When orthorhombic Pb₄GeSn₃ (Amm2) ((010)-plane biaxial strain: -0.8%) is calculated with PBEsol (remark: without LO-TO splitting), the maximum zone-center phonon frequency (no LO-TO splitting) is 188 cm-1.

When monoclinic CdSbO₂I (P2₁/m) is calculated with r²SCAN0, the computed Eg (direct) is 3.925 eV.

When monoclinic MgSc₂In (C2/m) is calculated with SOGGA11, the D(E) averaged from about 0.4 eV below to about 0.4 eV above EF is 0.913 states/eV per atom.

When rhombohedral ScZn₂SbO₆ (R3) is calculated with MVS, the average electron effective mass is 0.34 m0.

When rhombohedral BaPdZn₂ (R3̄m) is calculated with HSE06 (remark: without LO-TO splitting), the maximum zone-center phonon frequency (no LO-TO splitting) is 164 cm-1.

We ran HSE06 on cubic TiMo₂Ir (F4̄3m) (remark: doubtful: it includes the strain energy of another functional's geometry) and found that its ΔEf is -0.35 eV/atom.

We ran HSE06 on orthorhombic Nb₂Mo₃Si (Cmmm) and found that its longitudinal sound speed in the polycrystalline material is 6.304 km/s, its isotropic aggregate VS is 3.160 km/s and its θD from the mean sound velocity is 421.9 K.

When orthorhombic WMoIrPt (Pmmm) is calculated with SevenNet-l3i5 (machine-learned potential) (remark: without LO-TO splitting), the maximum zone-center phonon frequency (no LO-TO splitting) is 188 cm-1.

When Au4Si (I-42m) (-3% uniaxial strain along [110]) is calculated with r²SCAN+D3(BJ), the D(E) averaged from about 0.2 eV below to about 0.2 eV above EF is 0.109 states/eV per atom, the strain-induced change in total energy is 1.968 meV atom⁻¹ and the σ (uniaxial, tension positive) is -1.590 GPa.

When trigonal Hg₂Zn₄S₃Se₃ (P3m1) (+1% strain applied along the [0001] axis) is calculated with vdW-DF3-opt2, the computed band gap Eg is 0.28 eV.

When tetragonal BeCdSi₂As₄ (I4̄) is calculated with r²SCAN, the ΔEf is -0.21 eV/atom.

We ran r²SCAN on rhombohedral Pb₅Ge₂S₅Se₂ (R3m) and found that its direction-averaged hole mass mh (harmonic mean) is 0.186 m0.

When monoclinic AlBN₂ (Pc) (+1% strain applied along the [001] axis) is calculated with GW (G0W0 from HSE06), the computed Eg (direct) is 5.004 eV.

When ScNb2Si (P4/mmm) is calculated with optB86b-vdW, the volume is 17.2 Å^3/atom.

We ran PBEsol on PbMgBiH (P4/nmm) (on the lattice of BaMgBiH) and found that its lowest optical-branch frequency at the BZ center (negative for an imaginary mode) is -415.9 cm-1.

When cubic Fe₇Mn (Im3̄m) is calculated with PBEsol, the bulk modulus B0 is 240 GPa.